Computed values

InAl3AsSb3 in R3m; MS0; average electron effective mass 0.08 m₀
V4Si3Ge in R3; LDA; density of electronic states g(E) within roughly 0.2 eV on either side of the Fermi level 0.513 states/eV per atom
Al2InSc2N5 in I4mm; r2SCAN; theoretical minimum direct band gap 1.184 eV
CsHF in C2/m, -0.75% [100] uniaxial strain; PBEsol; ε(0) 6.6